First-principles data

[PBEsol] ZrNi2Si2 (I4/mmm) (remark: not checked against measurements): product of bulk resistivity and electron mean free path for current along a, with constant mean free path = 11.4 ×10⁻¹⁶ Ω m², ρ₀λ product along c (constant mean free path approximation) = 7.20 ×10⁻¹⁶ Ω m², direction-averaged ρ₀λ product (constant mean free path approximation) = 9.55 ×10⁻¹⁶ Ω m²
[LAK] cubic antiperovskite Ca3AuN, r²SCAN geometry: product of bulk resistivity and electron mean free path, ρ₀λ, for constant mean free path = 19.9 ×10⁻¹⁶ Ω m²
[r2SCAN + SOC] LaNi2Si (No. 166), r²SCAN geometry: product of bulk resistivity and electron mean free path for current along a, with constant mean free path = 9.27 ×10⁻¹⁶ Ω m², ρ₀λ product along c (constant mean free path approximation) = 26.1 ×10⁻¹⁶ Ω m², resistivity-mean free path product ρλ in the constant-λ approximation (from the orientationally averaged conductivity) = 11.8 ×10⁻¹⁶ Ω m²
[r2SCAN + SOC] LiRuSn4 (I4/mcm), r2SCAN structure: product of bulk resistivity and electron mean free path for current along a, with constant mean free path = 30.3 ×10⁻¹⁶ Ω m², ρ₀λ product along c (constant mean free path approximation) = 13.5 ×10⁻¹⁶ Ω m², resistivity-mean free path product ρλ in the constant-λ approximation (from the orientationally averaged conductivity) = 21.4 ×10⁻¹⁶ Ω m²